Simulation summary

Compound & Space group & System & Theory & Remark & Result \\
\hline
monoclinic zinc diarsenide & - & H interstitial defect (H_i) & r²SCAN with HSE06 band edges & - & (+1/-1) transition level above the valence band 0.54 eV; (+1/-1) transition level below the conduction band 0.38 eV \\
BaNb2V2O11 & R-3m & O vacancy, site 9d at 0.5 0 0.5 & r²SCAN with HSE06 band edges & further charges may be stable; By its imaginary polar vibration the perfect crystal would distort at 0 K, and these numbers are for the undistorted form & (+2/+1) double donor level above the valence band 3.57 eV; (+2/+1) double donor level below the conduction band 0.01 eV; (+1/0) donor level above the valence band 3.58 eV; (+1/0) donor level below the conduction band 0.00 eV \\